the reactant complex of the gas-phase ligand exchange Ir(cod)Cp + AlH3 → IrH(cod) + AlH2Cp, singlet; cod: 1,5-cyclooctadiene
functional: ωB97X-D3(BJ)
Al–C distance (bond formed in the reaction): 2.85 Å
Al–C Mayer BO (bond made in the reaction): 0.09